First-principles data

transition-state theory on HSE06-D3(BJ)//r²SCAN+rVV10 gives the etch step (*N)SnF3 + HF(g) → *NH + SnF4(g) (HF breaking the last Sn-N back bond; once the site has reacted with 2 HF; Sn in place of the reacting Si atom; the site also has a dative bond to *NH; the site also has a dative bond to *NH2) on β-Si3N4(0001) with 6.0 NH2 and 6.0 NH per nm² (1.50 nm² cell) (remark: r2SCAN+rVV10 missed its lab check on barriers; the products lie above the transition state) a log10 k (k in s⁻¹, reaction from the adsorbed state, 25 °C) of -11.7, a log10 k (k in s⁻¹, reaction from the adsorbed state, 250 °C) of -1.2 and a log10 k (k in s⁻¹, reaction from the adsorbed state, 600 °C) of 4.4. transition-state theory on r²SCAN+rVV10 gives the reaction GeH3SiH3(g) → GeH3* + SiH3* (dissociative adsorption; GeH3 goes to the Si adatom and SiH3 to the Si rest atom) at an adatom and the nearest rest atom (bare Si and bare Si) on clean Si(111)-2×2 with adatoms (1.54 nm² cell) (remark: this method missed its lab check on barriers) a log10 of the surface reaction rate constant in s⁻¹, starting from the adsorbed state, at 800 °C of 9.4 and a log10 of the surface reaction rate constant in s⁻¹, starting from the adsorbed state, at 1000 °C of 9.7. transition-state theory on HSE06-D3(BJ)//r²SCAN+rVV10 predicts that the reaction Mg-O-H* + TiCl4 → Mg-O-TiCl3* + HCl (next cycle's ligand exchange; following O-H* + MgCp2 → O-Mg(C5H5)* + CpH and then O-Mg(C5H5)* + H2O → O-Mg(OH)* + CpH; the grafted Mg is bonded to two O and one OH of the surface) on α-cristobalite SiO2(101) surface with 4.9 single silanol groups/nm² (in-plane supercell area of 1.63 nm²) (remark: r2SCAN+rVV10 missed its lab check on barriers; other bonds change too; the products lie above the transition state; the reference surface relaxed to a lower form; the starting fragment isn't quite the equation's) has a base-10 logarithm of the forward reaction rate constant (s⁻¹) from the adsorbed complex at 100 °C of 3.3, a base-10 logarithm of the forward reaction rate constant (s⁻¹) from the adsorbed complex at 200 °C of 5.3, a base-10 logarithm of the forward reaction rate constant (s⁻¹) from the adsorbed complex at 300 °C of 6.6 and a base-10 logarithm of the forward reaction rate constant (s⁻¹) from the adsorbed complex at 400 °C of 7.5. transition-state theory on HSE06-D3(BJ)//r²SCAN+rVV10 with a CCSD(T) cluster correction predicts that the etch step (*Ge)GeH2(OH) → *GeH + GeH(OH)(g) (GeH(OH) leaving) on (111) surface of germanium with every outermost atom terminated by a single hydrogen atom (simulation cell of 1.25 nm²) (remark: r2SCAN+rVV10 missed its lab check on barriers) has a barrier-crossing rate constant at 25 °C, expressed as log10(k/s⁻¹) of -15.8, a barrier-crossing rate constant at 250 °C, expressed as log10(k/s⁻¹) of -2.9 and a barrier-crossing rate constant at 600 °C, expressed as log10(k/s⁻¹) of 4.0.